At the r²SCAN+rVV10 level, Cr2Ni13 [P-1] shows a near-Fermi-level density of states (DOS, window half-width ≈ 0.4 eV) of 1.499 states/eV per atom. At the r2SCAN level, ordered Ga0.5Al0.5As0.25Sb0.75 [Cm, monoclinic] shows a V/N of 27.5 Å3/atom. According to PBEsol, the (100) surface of BaMgBiH [P4/nmm] (7.1 Å film) has a γ_surf of 0.66 J/m2. At the r²SCAN+D3(BJ) level, a 2D slab of BiSbSeTe2 [R-3m, rhombohedral] (2-layer) shows a theoretical energy gap of 0.66 eV. According to PET-OMat-S (machine-learned potential), a neutral Ag interstitial in Mg4La5Ag [P4/mmm] (40-atom cell, from the pure elements) has an E_form of 0.69 eV. According to HSE06, a neutral missing nitrogen atom in ordered Hg0.5Zn0.5C2N2S2 [P1, triclinic] (pure-element reservoirs, 28-atom supercell) (remark: doubtful: it includes the strain energy of another functional's geometry) has an E_form of 2.75 eV. At the HSE12s level, the (101) surface of TiNb4Ge3 [I4/mcm] (11.2 Å film) shows a work function φ of 4.10 eV. At the PET-MAD-S 1.6 (machine-learned potential) level, Tl2CdSe2 [Pbam, orthorhombic] shows a ΔEf of -0.43 eV per atom.